Computed values

Q: What does PBEsol (partly with r2SCAN force constants) + T-matrix and Boltzmann transport give for Sn substituting for B (Sn_{B}) in cubic BN (1×10²⁰ cm⁻³ of defects in the +1 charge state, neglecting phonon-carrier scattering) (remark: the same calculation in r2SCAN missed its lab check on dopants that give free carriers; the defect's scattering is probably a little low; from a small supercell, whose images affect the defect strongly)?
A: The κ_lat(200 K) is 381 W m⁻¹ K⁻¹, the κ_lat(400 K) is 295 W m⁻¹ K⁻¹ and the κ_lat(600 K) is 258 W m⁻¹ K⁻¹.